First-principles data

a Mn2Ir(131) slab (space group Cmcm) was studied in RPBE, where its DFT-RPBE adsorption energy E_ads of H equals -0.56 eV, its OH adsorption energy using the revised PBE functional of Hammer, Hansen and Nørskov equals -0.72 eV and its energy of adsorption of H minus that of OH using the Hammer–Hansen–Nørskov revised PBE (RPBE) functional equals 0.16 eV.
Within r²SCAN+U, the neutral O vacancy (V_O) in Ni3Fe4(PO4)6 (space group P-1) is found to have a change in total cell magnetization due to one vacancy of 0.00 μ_B.
The neutral Se vacancy (V_Se) in monoclinic Ga2Se3 (Se-rich) was studied in r²SCANh, where its E_form equals 1.76 eV.
Within DFT-r2SCAN, V2Mn3Ga (space group Cmmm) is found to have a largest atom-resolved magnetic moment of 3.19 μ_B, a saturation magnetic polarisation J_s of 0.60 T and a modulus of the electron spin polarization P(E_F) of 34 %.
WMo (space group Fd-3m) was studied in DFT-r2SCAN, where its r2SCAN electron-phonon resistivity at 300 K in the lowest-resistivity direction equals 6.15 μΩ cm, its resistivity ratio of the least conductive to the most conductive direction at the r2SCAN level equals 1.00, its ρ_ph(77 K) from Ziman's formula with r2SCAN equals 0.72 μΩ cm, its r2SCAN relative temperature coefficient of the electron-phonon resistivity, d(ln ρ)/dT, at 300 K equals 0.377 % per K, its Drude mean free time of electrons at 300 K from the r2SCAN functional equals 14.2 fs and its Drude plasma frequency calculated with r2SCAN equals 7.48 eV.
LiScO2 (space group I4_1/amd) was studied in TASK, where its calculated difference between the minimum direct gap and the fundamental gap with the TASK functional equals 0.00 eV.
Within DFT-r2SCAN, a Fe5Co2(11-20) slab (space group R-3m) (remark: on (11−20), next to Co and Fe) is found to have a r²SCAN co-adsorption energy of adjacent CH4 fragments of -0.41 eV.
Within r²SCAN+rVV10, an Y5SnTe5(20-1) slab (space group C2/m) is found to have a surface energy of 0.64 J m-2.